Computed values

r2SCAN and r2SCAN+rVV10 gives monoclinic F4GeMg (C2) a maximum Pockels coefficient r_max of 2.18 pm/V, a largest product of the cubed refractive index and the Pockels coefficient of 8.26 pm/V and a maximum electro-optic figure of merit n³r/ε (ε along the field) of 1.44 pm/V.
DFT-r2SCAN predicts that orthorhombic Al2Ba2O5 (Imma) has a maximum Pockels coefficient r_max of 0.00 pm/V, a largest product of the cubed refractive index and the Pockels coefficient of 0.00 pm/V and a maximum electro-optic figure of merit n³r/ε (ε along the field) of 0.00 pm/V.